Crystal & Symmetry & Case & Method & Remark & Result & measured \\
\hline
LuYTl6 & P4/mmm, No. 123 & - & PET-OMAD-S (machine-learned potential) & - & c44 21.52 GPa; ν_H 0.360; longitudinal sound velocity v_l (polycrystalline) 2.428 km s⁻¹; isotropic aggregate V_S 1.135 km s⁻¹; Debye temperature from elastic constants 129.4 K & - \\
SrTlO6Br & P312, No. 149 & - & LDA & - & mean atomic volume 14.0 Å³ per atom & - \\
LuSiO & R-3m, No. 166 & - & WC & - & mean atomic volume 16.0 Å³ per atom & - \\
Mo8Pd & I4/mmm, No. 139 & - & PBEsol & - & lowest zone-center optical phonon frequency (negative if imaginary) 80.59 cm^-1 & - \\
Fe2Mo & P63/mmc, No. 194 & -0.75% biaxial strain in the (11-20) plane & PBEsol & - & density of states within about 0.4 eV of the Fermi energy 1.239 states/eV per atom; spin polarisation in the vicinity of the Fermi level 9.17 %; maximum atom-resolved spin moment 1.006 Bohr magnetons; ΔE vs. the undeformed cell 2.292 meV per atom; mean in-plane stress (negative in compression) -3.910 GPa & - \\
TaIrCoZn & F-43m, No. 216 & - & PBEsol & - & formation energy -0.37 eV per atom & - \\
MgSiO3 (magnesium metasilicate) & P21/c, No. 14 & +1% biaxial strain in the (100) plane & PBEsol & - & lowest zone-center optical phonon frequency (negative if imaginary) 72.85 cm^-1 & - \\
CaIrO3-type aluminum(III) oxide & - & - & GW (G₀W₀@r2SCAN) & - & calculated band gap E_g 7.47 eV & Al2O3 (phase not stated): band gap 8.7 eV \\
C16H11ClO & P1, No. 1 & +0.75% uniaxial strain along [010] & r2SCAN+D3(BJ) & - & directionally averaged hole effective mass (harmonic mean) 2.708 m0; ΔE vs. the undeformed cell 0.007 meV per atom; uniaxial stress (+ tensile, − compressive) 0.086 GPa & - \\
Np2Rh2Zn & P4/mbm, No. 127 & - & optPBE-vdW & - & net spin moment 1.44 Bohr magnetons per atom & - \\
Au2Cu3 & C2/m, No. 12 & - & PET-OMAD-S (machine-learned potential) & - & Debye temperature from elastic constants 217.1 K & - \\
Pb2ErNbO6 & Fm-3m, No. 225 & - & r²SCAN & - & mean atomic volume 14.5 Å³ per atom & - \\
LaY5Sb6 & C2/m, No. 12 & - & MS1 & doubtful: it includes the strain energy of another functional's geometry & formation energy -1.25 eV per atom & - \\
Al2Ti2O7 & C2/c & +1.5% uniaxial strain along [001] & HSE06+BSE & - & exciton binding energy (lowest direct state) 1.494 eV; first bright exciton energy E_X 3.958 eV; BSE refractive index at 589 nm 2.016 & - \\
K2CeAg2S4 & C2/m, No. 12 & -1.5% uniaxial strain along [001] & PET-OMat-S+D3(BJ) (machine-learned potential) & - & ΔE vs. the undeformed cell 0.845 meV per atom; uniaxial stress (+ tensile, − compressive) -0.771 GPa & - \\
ordered Sn0.4Si0.2Ge0.4 & R3m, No. 160 & - & PBEsol & - & density of states within about 0.2 eV of the Fermi energy 0.123 states/eV per atom & - \\